Computed values

compound & case & theory & remark & segregation energy relative to a substitutional site in bulk NiAl (negative = favorable segregation) [eV] \\
\hline
NiAl (CsCl prototype), Σ5 (210)[001] symmetric tilt GB, Si on Ni site & substituting on the most compressed Ni site, one solute atom per 0.73 nm² & r²SCAN & not checked against measurements & -1.30 \\